Calculations on B_{i} diffusion in titanium trialuminide (TiAl3) in #139 with RPBE on rescaled r²SCAN geometries (remark: not checked against measurements) yield a classical (001) in-plane migration barrier (no ZPE) of 1.30 eV and a migration energy E_m within the (001) plane including r2SCAN ZPE of 1.26 eV.
With PBEsol on rescaled r²SCAN geometries, we obtain for B_{i} diffusion in titanium disilicide (TiSi2) in #70 (a < b < c) (remark: not checked against measurements; by separate channels that join only at a higher energy) a classical (001) in-plane migration barrier (no ZPE) of 1.78 eV and a migration energy E_m within the (001) plane including r2SCAN ZPE of 1.74 eV.
With RPBE on rescaled r²SCAN geometries, we obtain for Cl_{i} diffusion in nickel monosilicide (NiSi) in #62 (resting state: Cl_Si + kicked-out Si) (remark: not checked against measurements; the small cell strains the interstitial, raising its energy; the small cell strains the saddle, raising its energy; an unconverged hop may be higher; a lower path may have been missed; reaching this path from the most stable site may cost more) a classical (001) in-plane migration barrier (no ZPE) of 1.47 eV and a migration energy E_m within the (001) plane including r2SCAN ZPE of 1.47 eV.
With r2SCAN meta-GGA, we obtain for O_{i} diffusion in tantalum heminitride (Ta2N) in #162 (remark: not checked against measurements) a classical (001) in-plane migration barrier (no ZPE) of 1.25 eV and a migration energy E_m within the (001) plane including zero-point energy of 1.23 eV.
Calculations on H_{i} diffusion in tantalum diboride (TaB2) in #191 with r2SCAN meta-GGA (remark: not checked against measurements; the real crystal is probably full of vacancies, unlike this ideal one) yield a classical (001) in-plane migration barrier (no ZPE) of 0.42 eV and a migration energy E_m within the (001) plane including zero-point energy of 0.41 eV.
With RPBE on rescaled r²SCAN geometries, we obtain for H migration by the interstitial mechanism in NbAl3 in I4/mmm (remark: not checked against measurements) a classical (001) in-plane migration barrier (no ZPE) of 0.50 eV and a migration energy E_m within the (001) plane including r2SCAN ZPE of 0.51 eV.
Calculations on O_{i} diffusion in Ni2Al3 in #164 with r²SCAN+rVV10 on rescaled r²SCAN geometries (remark: not checked against measurements; a lower path may have been missed; reaching this path from the most stable site may cost more) yield a classical (001) in-plane migration barrier (no ZPE) of 0.91 eV and a migration energy E_m within the (001) plane including r2SCAN ZPE of 0.91 eV.
Calculations on H_{i} diffusion in Ti2AlC in #194 with r2SCAN meta-GGA (remark: not checked against measurements) yield a classical (001) in-plane migration barrier (no ZPE) of 0.39 eV and a migration energy E_m within the (001) plane including zero-point energy of 0.34 eV.